Simulation summary

Q: What does GFN1-xTB (tight binding) give for wurtzite AlP (P63mc) (-1.6% biaxial strain in the (0001) plane)?
A: The strain energy per atom is 5.540 meV/atom and the mean in-plane stress σ_∥ (positive = tensile) is -2.664 GPa.